Relaxed structures from a DFT study of a Si dangling bond (backed by one Ge, one O and one Si) near the interface of HfO2/SiO2 on Si0.5Ge0.5(001) strained to Si

They can include metastable forms and reference structures, such as a clean host or a free molecule. Learned potentials proposed many of the starting structures, and made any amorphous part.

A reaction's end (ClGe40H4Hf33O130Si82, net moment 1 μB), relaxed in r2SCAN:
290
Lattice="10.8885 0 0 0 10.8885 0 1.0953 -0.3708 38.3968" pbc="T T T"
O 2.843 2.739 -0.002
O 8.308 8.115 0.047
Si 9.457 9.263 0.132
Si 4.029 3.852 0.154
Si 1.965 7.044 0.233
Si 4.031 9.427 0.217
Si 1.591 1.73 0.26
Si 7.208 6.958 0.337
Si 7.48 1.799 0.419
Si 9.114 3.608 0.427
Si 0.198 8.1 1.43
Si 2.828 0.082 1.485
Si 5.642 2.742 1.534
Ge 5.597 8.215 1.521
Si 8.471 0.034 1.562
Si 3.02 5.479 1.568
Ge 0.068 2.785 1.667
Si 8.304 5.401 1.672
Si 4.249 1.372 2.897
Si 9.757 6.781 2.925
Ge 1.534 9.508 2.875
Ge 7.01 9.592 2.931
Ge 1.547 4.185 2.965
Ge 4.311 6.83 3.017
Ge 9.744 1.309 3.099
Ge 6.923 4.081 3.056
Si 5.579 0.016 4.331
Si 2.91 2.734 4.293
Si 2.916 8.214 4.347
Si 8.378 8.16 4.285
Si 8.351 2.725 4.412
Si 0.164 5.479 4.394
Ge 0.252 10.831 4.446
Ge 5.628 5.478 4.49
Ge 1.565 6.83 5.743
Ge 6.974 1.343 5.751
Ge 1.609 1.404 5.795
Ge 4.187 4.076 5.785
Si 9.718 4.09 5.776
Ge 7.06 6.871 5.816
Si 4.267 9.546 5.758
Ge 9.672 9.489 5.779
Si 2.949 0.01 7.179
Si 8.351 0.012 7.172
Ge 5.611 2.723 7.179
Si 11.047 2.725 7.179
Si 8.391 5.442 7.183
Si 2.897 5.488 7.184
Ge 11.069 8.146 7.204
Si 5.61 8.202 7.182
Ge 4.272 1.355 8.621
Si 9.691 1.357 8.561
Ge 1.549 4.102 8.557
Ge 7.011 4.095 8.58
Si 4.27 6.812 8.558
Ge 9.691 6.795 8.636
Ge 1.569 9.545 8.579
Ge 7.016 9.541 8.586
Si 11.006 -0.032 9.944
Si 5.605 5.448 9.949
Si 8.309 2.661 9.978
Si 2.946 2.793 9.977
Si 2.945 8.167 9.962
Si 8.355 8.193 10.039
Ge 5.705 0.056 10.07
Ge 11.083 5.435 10.053
Ge 1.567 1.327 11.215
Ge 9.628 4.04 11.371
Si 4.284 4.149 11.383
Ge 6.967 6.787 11.373
Ge 1.572 6.874 11.417
Ge 4.318 9.498 11.385
Si 9.669 9.566 11.438
Ge 6.936 1.498 11.578
Si 2.937 0.043 12.648
Ge 11.036 2.579 12.663
Si 8.319 5.445 12.788
Si 2.97 5.52 12.793
Si 11.043 8.207 12.812
Si 8.297 -0.015 12.893
Ge 5.673 8.148 12.905
Si 5.354 3.01 13.201
Ge 1.6 3.979 13.913
H 4.386 3.901 14.07
Si 9.686 6.799 14.138
Ge 1.639 9.58 14.066
Si 4.232 1.217 14.208
Ge 9.751 1.248 14.248
Ge 7.077 4.149 14.372
Ge 4.219 6.847 14.371
Ge 7.07 9.501 14.447
Si 10.949 5.154 15.193
Si 2.627 2.452 15.389
Si 0.54 0.16 15.536
Si 8.793 2.969 15.52
Si 5.105 10.38 15.535
Si 3.301 8.772 15.564
Si 5.888 5.782 15.672
Si 8.291 7.828 15.782
O 1.49 1.416 15.959
O 9.942 4.09 15.963
O 7.035 6.855 16.131
Cl 1.361 6.199 16.427
O 3.072 3.28 16.716
H 5.361 -0.013 16.919
O 8.244 2.217 16.858
O 11.209 10.239 16.946
O 5.138 5.42 17.07
O 2.576 8.775 17.065
O 9.008 8.06 17.247
Si 1.316 9.376 17.917
O 6.516 3.564 18.219
Si 2.619 3.347 18.27
Si 7.894 2.726 18.355
O 1.092 3.919 18.433
O 10.053 5.889 18.353
Si 5.336 4.643 18.461
Si 9.843 7.486 18.529
O 11.276 8.236 18.596
O 2.731 1.865 18.887
O 9.259 3.461 18.866
O 3.85 4.184 18.95
Si 10.544 4.475 19.001
O 1.956 10.258 19.107
O 7.462 1.507 19.299
O 5.955 5.567 19.639
Si 2.103 0.779 19.887
O 9.034 7.749 19.946
O 0.616 1.339 20.253
O 6.707 10.077 20.315
Si 7.569 0.554 20.586
O 10.776 4.739 20.57
O 9.172 0.285 20.753
Si 6.41 5.19 21.148
O 2.978 0.608 21.229
Si 10.423 1.06 21.393
O 7.857 4.538 21.416
Si 9.227 8 21.543
Hf 6.028 8.81 21.642
O 5.311 4.156 21.783
O 6.407 6.668 21.843
O 10.394 8.964 21.909
O 7.119 1.212 21.983
O 3.286 5.767 21.996
Hf 9.747 4.478 22.165
O 4.175 8.243 22.215
O 10.051 2.431 22.251
O 9.35 6.591 22.401
O 7.887 8.578 22.377
O 2.871 3.157 22.517
Si 3.915 4.375 22.533
O 1.576 7.704 22.48
O 11.066 0.291 22.671
Si 3.041 7.195 22.7
O 5.426 10.286 22.907
Hf 3.175 1.048 23.141
O 11.32 4.831 23.482
Hf 0.717 9.243 23.45
O 2.609 9.964 23.623
Hf 7.613 6.649 23.659
Hf 6.607 0.86 23.869
O 4.935 1.974 23.919
O 1.609 1.823 24.075
O 6.499 5.022 24.148
O 3.866 4.615 24.189
Hf 10.457 1.548 24.295
O 8.432 1.993 24.343
O 8.887 4.878 24.281
O 3.374 7.218 24.376
O 5.91 7.628 24.368
Hf 1.87 3.839 24.508
Hf 4.466 9.202 24.451
O 11.49 7.837 24.988
Hf 10.458 6.043 25.066
O 8.758 7.464 25.116
O 10.656 10.605 25.063
O 6.245 10.158 25.223
Hf 7.53 3.619 25.341
Hf 5.07 5.938 25.313
O 3.741 0.352 25.383
O 11.021 3.088 25.591
O 1.407 5.491 25.803
O 6.608 1.68 25.883
Hf 4.572 2.212 26.057
O 2.744 3.018 26.232
O 5.617 4.024 26.259
Hf 2.184 7.328 26.336
O 3.743 8.784 26.356
O 6.728 6.28 26.652
O 3.789 6.036 26.836
O 9.813 6.002 26.939
O 8.626 9.776 26.852
Hf 6.841 -0.239 27.088
Hf 8.323 7.594 27.111
Hf 10.546 10.424 27.115
O 1.478 0.782 27.172
O 8.023 3.764 27.234
O 1.306 9.126 27.195
Hf 3.044 10.483 27.228
O 9.947 1.458 27.356
Hf 0.963 2.721 27.484
O 4.717 0.892 27.681
O 6.519 8.818 27.882
Hf 6.535 4.92 28.217
O 9.998 7.952 28.348
O 1.972 6.912 28.398
O 7.293 1.136 28.522
O 10.415 3.918 28.53
O 2.265 3.799 28.645
Hf 8.902 2.5 28.702
O 4.93 3.666 28.773
Hf 3.402 5.479 28.816
O 8.046 6.178 28.876
Hf 9.978 5.859 29.077
O 5.249 6.389 29.174
O 2.793 9.728 29.19
O 10.645 10.34 29.2
Hf 0.858 8.517 29.303
Hf 5.624 1.884 29.53
O 0.951 1.871 29.669
O 7.322 3.473 29.728
Hf 5.791 8.328 29.712
O 5.436 10.485 29.984
O 3.755 1.51 30.221
O 11.093 6.94 30.44
Hf 2.384 2.972 30.521
O 9.305 1.887 30.597
O 2.936 5.116 30.704
O 7.407 8.202 30.69
Hf 3.633 10.365 30.841
Hf 10.924 0.495 30.908
O 9.558 4.672 31.058
O 4.424 8.469 31.208
O 0.942 9.364 31.212
O 5.873 2.511 31.562
Hf 7.952 3.246 31.717
O 1.971 0.859 31.922
O 1.078 3.693 31.968
Si 10.598 4.506 32.274
Si 7.732 8.404 32.259
O 3.521 3.381 32.395
O 7.097 4.931 32.396
O 9.192 7.843 32.528
Hf 11.185 7.87 32.464
O 9.902 0.094 32.597
O 2.413 7.215 32.581
O 7.482 9.953 32.627
Si 4.853 2.604 32.836
Hf 2.533 5.187 32.777
O 7.825 1.706 32.947
O 11.254 5.814 32.944
O 3.237 9.839 33.018
O 6.52 7.592 33.076
Si 8.428 0.246 33.237
O 4.285 1.12 33.208
Si 2.772 0.477 33.309
O 4.745 5.944 33.26
Hf 4.077 7.953 33.276
O 9.781 3.579 33.368
Si 6.394 5.939 33.409
O 5.458 3.325 34.17
O 11.215 8.722 34.256
O 1.943 0.776 34.625
O 2.458 5.194 34.739
O 7.203 5.839 34.825
O 8.28 0.063 34.861
Si 9.999 3.43 35.031
O 3.438 7.612 35.136
O 11.523 2.876 35.38
O 3.501 2.541 35.646
O 8.799 2.511 35.568
O 9.665 4.914 35.563
O 9.277 7.465 35.566
Si 1.972 1.952 35.75
Si 5.128 2.798 35.694
Si 10.775 8.136 35.686
O 6.208 1.566 35.827
Si 8.511 6.052 35.776
Si 2.461 6.448 35.756
Si 7.821 1.241 35.866
O 11.843 6.976 36.049
O 5.461 3.793 36.947
O 10.833 9.213 36.935
O 1.882 1.248 37.208
O 2.884 5.875 37.221
O 7.907 5.951 37.282
O 8.152 0.777 37.368
H 5.731 9.606 37.371
H 10.684 3.657 37.492
O 4.006 7.937 38.199

A reaction's end (ClGe40H4Hf33O130Si82, net moment 1 μB), relaxed in r2SCAN:
290
Lattice="10.8885 0 0 0 10.8885 0 1.0953 -0.3708 38.3968" pbc="T T T"
O 8.285 8.11 0.038
Si 4.011 3.841 0.147
Si 9.438 9.253 0.121
Si 1.948 7.036 0.227
Si 4.01 9.423 0.216
Si 1.57 1.721 0.257
Si 7.188 6.949 0.329
Si 7.463 1.789 0.413
Si 9.094 3.601 0.422
Si 0.178 8.09 1.423
Si 2.807 0.076 1.484
Si 5.623 2.732 1.528
Ge 5.577 8.209 1.516
Si 8.456 0.026 1.556
Si 3.005 5.472 1.563
Ge 0.048 2.781 1.663
Si 8.283 5.395 1.666
Si 4.228 1.367 2.898
Si 9.735 6.776 2.923
Ge 1.513 9.501 2.872
Ge 6.991 9.587 2.928
Ge 1.527 4.183 2.964
Ge 4.293 6.826 3.016
Ge 9.726 1.304 3.096
Ge 6.903 4.074 3.051
Si 5.559 0.011 4.331
Si 2.891 2.733 4.292
Si 2.897 8.21 4.342
Si 8.36 8.158 4.282
Si 8.332 2.721 4.405
Si 0.145 5.479 4.395
Ge 0.232 10.826 4.44
Ge 5.61 5.472 4.484
Ge 6.953 1.346 5.749
Ge 1.544 6.837 5.747
Ge 1.589 1.4 5.791
Ge 4.164 4.079 5.788
Si 9.695 4.086 5.776
Ge 7.042 6.864 5.812
Si 4.246 9.54 5.761
Ge 9.648 9.492 5.779
Si 2.929 0.012 7.179
Si 8.328 0.014 7.162
Ge 5.594 2.729 7.173
Si 11.033 2.724 7.173
Si 8.371 5.441 7.184
Si 2.875 5.493 7.182
Si 5.591 8.188 7.176
Ge 11.049 8.156 7.203
Ge 4.243 1.376 8.618
Si 9.672 1.359 8.555
Ge 1.527 4.107 8.559
Ge 6.975 4.108 8.592
Si 4.248 6.81 8.567
Ge 9.675 6.796 8.634
Ge 6.996 9.533 8.573
Ge 1.543 9.559 8.591
Ge 5.655 0.024 10.021
Si 10.979 -0.015 9.956
Si 8.326 2.699 9.961
Si 2.921 2.807 9.976
Ge 11.058 5.435 10.049
Si 5.571 5.451 9.981
Si 2.923 8.173 9.958
Si 8.333 8.188 10.018
Ge 1.523 1.379 11.227
Si 4.27 4.116 11.432
Ge 9.604 4.069 11.407
Ge 6.951 6.8 11.381
Ge 1.57 6.858 11.411
Ge 4.276 9.516 11.392
Si 9.661 9.534 11.426
Ge 7.016 1.391 11.482
Si 2.898 0.086 12.625
Ge 11.035 2.656 12.709
Si 2.955 5.52 12.807
Si 8.278 5.46 12.82
Si 11.033 8.187 12.791
Si 8.315 -0.058 12.89
Si 5.599 2.748 12.856
Ge 5.652 8.178 12.89
Ge 1.539 4.105 14.035
Ge 1.589 9.614 14.024
Si 4.224 1.31 14.128
Ge 9.726 1.276 14.225
Si 9.675 6.823 14.159
Ge 6.93 4.112 14.312
Ge 4.197 6.879 14.354
Ge 7.011 9.526 14.465
Si 2.639 2.518 15.349
Si 10.857 5.225 15.375
Si 0.529 0.21 15.503
Si 8.662 2.937 15.468
Si 3.247 8.787 15.49
Si 5.03 10.441 15.498
Si 5.823 5.779 15.648
Si 8.243 7.838 15.753
O 1.549 1.423 15.891
O 9.764 4.085 15.9
O 7.042 6.781 16.072
O 3.121 3.278 16.704
O 8.189 2.152 16.82
H 5.256 0.035 16.892
O 11.218 10.332 16.949
O 2.458 8.669 16.961
O 5.095 5.451 17.067
O 8.954 8.071 17.226
Si 1.291 9.38 17.85
O 6.493 3.555 18.111
Si 2.625 3.346 18.245
O 10.139 5.924 18.247
Si 7.88 2.737 18.299
O 1.104 3.954 18.354
Si 5.329 4.628 18.43
Si 9.819 7.498 18.485
O 11.233 8.288 18.559
O 9.247 3.511 18.749
O 2.702 1.858 18.857
O 3.851 4.168 18.946
Si 10.546 4.497 18.929
O 2.098 10.199 19.027
O 7.474 1.582 19.322
Cl 4.515 8.181 19.29
H 3.607 9.143 19.332
O 5.986 5.512 19.611
Si 2.127 0.741 19.853
O 9.023 7.703 19.909
O 0.612 1.215 20.189
O 6.705 10.144 20.304
O 10.739 4.734 20.504
Si 7.565 0.599 20.59
O 9.158 0.283 20.742
Si 6.392 5.149 21.139
O 2.996 0.554 21.187
Si 10.43 1.025 21.368
O 7.843 4.509 21.411
Si 9.186 7.974 21.511
Hf 5.956 8.793 21.52
O 5.288 4.11 21.751
O 6.346 6.628 21.825
O 10.352 8.937 21.896
O 7.118 1.259 21.983
O 3.286 5.744 21.99
Hf 9.743 4.463 22.134
O 10.085 2.416 22.202
O 7.818 8.538 22.288
O 9.32 6.568 22.371
O 4.175 8.227 22.361
O 2.848 3.121 22.477
Si 3.898 4.333 22.513
O 1.573 7.684 22.451
O 11.071 0.264 22.646
Si 3.021 7.15 22.73
O 5.403 10.273 22.853
Hf 3.164 1.005 23.129
Hf 0.693 9.209 23.433
O 11.312 4.812 23.453
Hf 7.571 6.62 23.627
O 2.573 9.943 23.611
Hf 6.583 0.83 23.839
O 4.91 1.946 23.895
O 1.603 1.795 24.06
O 6.482 4.982 24.133
O 3.851 4.561 24.171
O 8.874 4.842 24.244
Hf 10.448 1.518 24.274
O 8.43 1.962 24.322
O 3.331 7.144 24.399
O 5.893 7.57 24.404
Hf 4.471 9.151 24.409
Hf 1.851 3.81 24.495
Hf 10.429 6.01 25.046
O 11.467 7.8 24.964
O 10.637 10.575 25.039
O 8.728 7.424 25.089
O 6.235 10.117 25.184
Hf 7.522 3.583 25.322
Hf 5.05 5.885 25.315
O 3.727 0.328 25.355
O 11.004 3.055 25.571
O 6.591 1.644 25.849
O 1.375 5.453 25.792
Hf 4.552 2.178 26.035
O 2.725 2.99 26.219
O 5.604 3.982 26.248
Hf 2.164 7.291 26.322
O 3.717 8.753 26.321
O 6.71 6.236 26.652
O 3.766 5.994 26.834
O 8.608 9.739 26.828
O 9.782 5.967 26.918
O 1.46 0.748 27.149
Hf 8.301 7.556 27.089
Hf 10.527 10.391 27.096
Hf 6.824 10.616 27.054
O 8.006 3.725 27.218
O 1.284 9.091 27.175
Hf 3.027 10.446 27.198
O 9.932 1.425 27.339
Hf 0.948 2.689 27.471
O 4.7 0.857 27.657
O 6.495 8.792 27.862
Hf 6.519 4.882 28.213
O 9.98 7.915 28.326
O 1.954 6.88 28.39
O 7.273 1.1 28.495
O 10.396 3.885 28.512
O 2.246 3.768 28.636
Hf 8.884 2.462 28.685
O 4.912 3.634 28.769
Hf 3.386 5.447 28.812
O 8.031 6.142 28.87
Hf 9.961 5.827 29.061
O 5.234 6.358 29.167
O 2.778 9.697 29.165
O 10.625 10.307 29.182
Hf 0.84 8.485 29.284
Hf 5.606 1.844 29.516
O 0.934 1.838 29.655
O 7.307 3.434 29.716
Hf 5.773 8.302 29.695
O 5.414 10.459 29.973
O 3.735 1.478 30.206
O 11.071 6.913 30.425
Hf 2.365 2.941 30.512
O 9.286 1.85 30.582
O 2.913 5.084 30.699
O 7.39 8.185 30.674
Hf 3.605 10.333 30.822
Hf 10.906 0.462 30.892
O 9.544 4.637 31.046
O 4.405 8.441 31.191
O 0.932 9.335 31.193
O 5.857 2.475 31.551
Hf 7.936 3.214 31.704
O 1.953 0.832 31.911
O 1.061 3.659 31.962
Si 7.718 8.377 32.244
Si 10.582 4.475 32.263
O 3.507 3.351 32.385
O 7.081 4.897 32.386
Hf 11.171 7.841 32.448
O 9.178 7.814 32.511
O 9.888 0.062 32.585
O 2.398 7.184 32.569
O 7.468 9.923 32.624
Si 4.838 2.572 32.826
Hf 2.518 5.155 32.771
O 7.814 1.677 32.938
O 11.239 5.785 32.931
O 3.217 9.81 33.003
O 6.505 7.561 33.057
Si 8.416 0.217 33.23
O 4.268 1.09 33.201
Si 2.755 0.448 33.298
O 4.729 5.915 33.25
Hf 4.061 7.925 33.26
O 9.764 3.554 33.362
Si 6.38 5.91 33.397
O 5.443 3.294 34.16
O 11.199 8.694 34.242
O 1.928 0.75 34.617
O 2.442 5.173 34.734
O 7.189 5.816 34.813
O 8.269 0.04 34.855
Si 9.983 3.408 35.023
O 3.423 7.591 35.122
O 11.507 2.852 35.372
O 3.486 2.515 35.639
O 8.784 2.489 35.561
O 9.649 4.891 35.557
O 9.262 7.443 35.556
Si 1.956 1.927 35.742
Si 5.113 2.772 35.686
Si 2.448 6.43 35.748
Si 10.761 8.115 35.675
O 6.194 1.541 35.821
Si 8.495 6.031 35.768
Si 7.807 1.218 35.86
O 11.829 6.957 36.041
O 5.445 3.77 36.938
O 10.817 9.194 36.923
O 1.865 1.23 37.203
O 2.874 5.865 37.215
O 7.891 5.938 37.274
O 8.138 0.76 37.364
H 5.71 9.604 37.371
H 10.667 3.647 37.487
O 3.983 7.934 38.195
O 3.915 2.362 38.392

A reaction's end (ClGe40H4Hf33O130Si82, net moment 1 μB), relaxed in r2SCAN:
290
Lattice="10.8885 0 0 0 10.8885 0 1.0953 -0.3708 38.3968" pbc="T T T"
O 8.263 8.109 0.031
Si 3.994 3.838 0.138
Si 9.42 9.249 0.111
Si 1.553 1.715 0.243
Si 1.924 7.023 0.214
Si 3.983 9.412 0.186
Si 7.17 6.944 0.313
Si 7.443 1.783 0.399
Si 9.074 3.593 0.403
Si 0.156 8.08 1.408
Si 8.432 0.02 1.541
Si 2.785 0.065 1.461
Si 5.602 2.724 1.513
Ge 5.55 8.201 1.487
Ge 10.912 2.77 1.644
Si 8.262 5.385 1.646
Si 2.982 5.464 1.552
Ge 1.488 9.493 2.849
Si 4.203 1.356 2.87
Ge 1.499 4.173 2.939
Si 9.711 6.765 2.898
Ge 6.959 9.578 2.897
Ge 6.879 4.069 3.031
Ge 4.269 6.824 2.993
Ge 9.7 1.298 3.077
Si 8.324 8.145 4.247
Si 5.529 -0.001 4.301
Si 2.86 2.718 4.263
Si 2.868 8.201 4.324
Si 8.304 2.713 4.388
Si 11.003 5.463 4.367
Ge 0.202 10.814 4.42
Ge 5.582 5.465 4.463
Ge 6.918 1.331 5.715
Ge 4.131 4.067 5.749
Ge 1.512 6.817 5.712
Si 4.218 9.534 5.733
Ge 9.607 9.476 5.739
Ge 1.559 1.389 5.764
Si 9.668 4.079 5.752
Ge 7.013 6.859 5.784
Si 8.287 -0.005 7.131
Ge 5.555 2.714 7.139
Si 11.003 2.712 7.149
Si 2.895 0 7.154
Si 8.341 5.433 7.158
Si 2.84 5.472 7.152
Ge 11.002 8.132 7.159
Si 5.559 8.182 7.15
Si 9.633 1.34 8.509
Ge 1.499 4.09 8.537
Ge 6.935 4.097 8.54
Si 4.212 6.796 8.521
Ge 1.491 9.535 8.528
Ge 4.207 1.369 8.589
Ge 9.641 6.786 8.611
Ge 6.955 9.527 8.553
Si 10.934 -0.047 9.9
Si 8.275 2.678 9.907
Si 5.535 5.436 9.932
Si 2.863 8.152 9.897
Ge 5.608 0.02 10.016
Si 2.89 2.792 9.976
Ge 11.033 5.422 10.034
Si 8.298 8.183 10.004
Ge 1.481 1.323 11.168
Ge 9.558 4.038 11.339
Ge 6.889 6.79 11.328
Ge 4.187 9.498 11.323
Si 4.253 4.121 11.412
Ge 1.548 6.849 11.388
Si 9.629 9.539 11.401
Ge 6.977 1.403 11.458
Si 2.833 0.054 12.631
Ge 10.963 2.572 12.644
Si 8.238 5.441 12.757
Si 2.939 5.513 12.801
Ge 5.548 8.164 12.817
Si 10.995 8.169 12.762
Si 8.248 -0.066 12.862
Si 5.579 2.77 12.863
Ge 1.503 4.007 13.889
Ge 1.532 9.576 14.042
Si 4.179 1.314 14.089
Si 9.578 6.828 14.073
Ge 9.672 1.25 14.226
Ge 6.933 4.153 14.311
Ge 6.923 9.454 14.329
Ge 4.171 6.888 14.369
Si 10.831 5.198 15.135
Si 2.575 2.495 15.327
Si 5.026 10.45 15.418
Si 0.466 0.164 15.541
Si 8.684 2.983 15.476
Si 3.227 8.823 15.527
H 9.332 9.257 15.614
Si 5.925 5.911 15.651
Si 8.426 8.033 15.772
O 1.488 1.404 15.858
O 9.821 4.123 15.886
O 7.094 6.968 15.964
Cl 1.262 6.222 16.367
O 3.08 3.268 16.663
H 5.327 0.047 16.796
O 8.21 2.217 16.832
O 2.528 8.798 17.036
O 11.215 10.332 17.003
O 5.234 5.495 17.067
O 8.875 7.868 17.385
Si 1.287 9.392 17.93
Si 2.669 3.323 18.233
O 6.577 3.601 18.234
Si 7.927 2.715 18.349
O 1.147 3.887 18.419
Si 5.391 4.677 18.441
O 10.142 5.842 18.436
Si 9.835 7.427 18.579
O 11.242 8.247 18.586
O 2.783 1.838 18.848
O 9.323 3.4 18.842
O 3.904 4.173 18.881
Si 10.605 4.413 19.026
O 1.963 10.238 19.132
O 7.48 1.498 19.292
O 5.96 5.585 19.653
Si 2.145 0.775 19.874
O 9.064 7.678 20.02
O 0.67 1.365 20.256
O 6.765 10.052 20.316
Si 7.615 0.539 20.576
O 10.832 4.624 20.603
O 9.224 0.286 20.729
Si 6.429 5.175 21.15
O 3.032 0.609 21.209
Si 10.472 1.052 21.385
O 7.882 4.524 21.4
Si 9.248 7.965 21.596
Hf 6.064 8.784 21.632
O 5.33 4.136 21.779
O 6.431 6.642 21.865
O 7.165 1.187 21.98
O 3.304 5.748 21.992
O 10.391 8.959 21.955
Hf 9.761 4.447 22.177
O 4.209 8.219 22.221
O 10.068 2.4 22.268
O 7.9 8.542 22.415
O 2.885 3.139 22.509
Si 3.932 4.354 22.528
O 9.387 6.561 22.46
O 1.603 7.697 22.464
O 11.13 0.281 22.654
Si 3.063 7.177 22.694
O 5.466 10.254 22.898
Hf 3.192 1.034 23.127
O 11.333 4.807 23.489
Hf 0.75 9.23 23.454
O 2.646 9.948 23.61
Hf 7.621 6.619 23.683
Hf 6.63 0.834 23.86
O 4.954 1.944 23.907
O 1.635 1.807 24.081
O 3.881 4.588 24.186
O 6.508 4.986 24.154
Hf 10.48 1.527 24.286
O 8.898 4.844 24.301
O 8.451 1.964 24.351
O 3.386 7.194 24.371
O 5.922 7.596 24.39
Hf 4.49 9.177 24.443
Hf 1.886 3.82 24.509
O 11.51 7.815 24.982
Hf 10.469 6.025 25.062
O 8.772 7.443 25.129
O 10.673 10.581 25.051
O 6.26 10.135 25.218
Hf 7.543 3.588 25.346
Hf 5.078 5.907 25.316
O 3.756 0.332 25.384
O 11.034 3.061 25.588
O 1.416 5.469 25.805
O 6.617 1.653 25.88
Hf 4.581 2.186 26.048
O 2.757 2.999 26.234
O 5.626 3.996 26.268
Hf 2.196 7.307 26.332
O 3.753 8.764 26.349
O 6.739 6.252 26.654
O 3.797 6.013 26.836
O 9.827 5.978 26.939
O 8.637 9.753 26.851
Hf 6.855 -0.261 27.081
Hf 8.331 7.57 27.116
Hf 10.556 10.403 27.106
O 1.486 0.759 27.165
O 8.032 3.739 27.24
O 1.314 9.103 27.19
Hf 3.054 10.462 27.221
O 9.953 1.434 27.351
Hf 0.97 2.698 27.478
O 4.723 0.876 27.68
O 6.523 8.798 27.878
Hf 6.54 4.896 28.219
O 10.004 7.928 28.349
O 1.981 6.891 28.396
O 7.298 1.111 28.521
O 10.422 3.891 28.528
O 2.266 3.777 28.642
Hf 8.909 2.473 28.698
O 4.93 3.651 28.781
Hf 3.409 5.454 28.813
O 8.055 6.15 28.877
Hf 9.986 5.832 29.071
O 5.254 6.368 29.173
O 2.799 9.705 29.184
O 10.65 10.317 29.191
Hf 0.864 8.493 29.296
Hf 5.625 1.861 29.522
O 0.951 1.845 29.663
O 7.323 3.443 29.725
Hf 5.787 8.309 29.703
O 5.436 10.464 29.982
O 3.754 1.488 30.216
O 11.099 6.915 30.436
Hf 2.381 2.948 30.514
O 9.306 1.862 30.597
O 2.931 5.096 30.7
O 7.404 8.18 30.678
Hf 3.632 10.344 30.835
Hf 10.923 0.47 30.9
O 9.553 4.649 31.049
O 4.421 8.447 31.203
O 0.941 9.341 31.206
O 5.868 2.486 31.558
Hf 7.949 3.221 31.709
O 1.968 0.836 31.914
O 1.071 3.669 31.96
Si 7.726 8.379 32.247
Si 10.592 4.483 32.264
O 3.513 3.357 32.387
O 7.087 4.907 32.38
Hf 11.178 7.846 32.449
O 9.185 7.815 32.519
O 9.897 0.066 32.59
O 2.404 7.194 32.574
O 7.475 9.927 32.617
Si 4.845 2.581 32.827
Hf 2.525 5.164 32.765
O 7.819 1.68 32.941
O 11.246 5.79 32.938
O 3.233 9.817 33.014
O 6.511 7.567 33.062
Si 8.422 0.22 33.226
O 4.278 1.099 33.208
O 4.733 5.92 33.246
Si 2.766 0.453 33.301
Hf 4.069 7.93 33.265
O 9.768 3.556 33.356
Si 6.382 5.914 33.391
O 5.445 3.308 34.161
O 11.204 8.701 34.243
O 1.928 0.752 34.613
O 2.444 5.168 34.729
O 7.188 5.813 34.807
O 8.267 0.038 34.851
Si 9.981 3.408 35.017
O 3.428 7.586 35.128
O 11.505 2.855 35.367
O 3.482 2.519 35.636
O 8.781 2.489 35.557
O 9.649 4.892 35.551
O 9.262 7.442 35.551
Si 1.953 1.931 35.733
Si 5.109 2.778 35.68
Si 2.446 6.424 35.741
Si 10.76 8.115 35.669
Si 7.801 1.219 35.847
O 6.188 1.545 35.814
Si 8.495 6.03 35.756
O 11.829 6.958 36.038
O 5.436 3.772 36.936
O 10.808 9.193 36.919
O 1.853 1.228 37.191
O 2.859 5.845 37.208
O 7.883 5.931 37.26
H 5.679 9.59 37.338
O 8.124 0.754 37.352
H 10.653 3.638 37.47
O 3.953 7.925 38.179
O 3.898 2.359 38.387
